Calculated properties

* Li2CoSi3 (P63/mmc): r2SCAN meta-GGA shear modulus 83 GPa, Young's modulus 198 GPa